compound	case	functional	rim widening, average in-plane displacement of the nearest O atoms away from the permeant [Å]	rim widening, average in-plane displacement of the nearest Si atoms away from the permeant [Å]
one O2 molecule on a defect-free, unsupported hexagonal SiO2 bilayer membrane	sitting at its minimum in the opening	r2SCAN+rVV10	0.01	0.00